Simulation summary

compound  space group  theory  remark  enthalpy of formation [eV atom⁻¹]
Ba$_{2}$LaRh  P4/nmm  PBEsol  -  -0.29
SrCa$_{4}$O$_{5}$  C2/m  r2SCAN+D3(BJ)-ATM  -  -3.21
Ga$_{2}$AlTe$_{3}$  C2/m  r2SCAN+D3(BJ)  -  -0.43
Ti$_{5}$NbTa$_{2}$C$_{6}$  Amm2  r2SCAN+SOC  doubtful: it includes the strain energy of another functional's geometry  -0.88